First-principles data

hybrid DFT (HSE06) gives gallium vacancy in the vicinity of the interface between a pseudomorphic Al0.25Ga0.75N layer and GaN(0001) (1.6 Å deep in GaN from interface 2, the N-polar (000-1) face of GaN in contact with Al0.25Ga0.75N, 4-fold N coordinated) (remark: one site in one model; this method missed its lab check) a trap energy ET − Ev in GaN band-edge reference, vertical transition -1 → -2 of 2.42 eV, a relaxation energy after the vertical transition from charge -1 to -2 of 0.61 eV, a trap energy ET − Ev in GaN band-edge reference, vertical transition -2 → -1 of 1.26 eV, a relaxation energy after the vertical transition from charge -2 to -1 of 0.55 eV and a mass-weighted distortion ΔQ (-1/-2) of 1.8 amu^½ Å.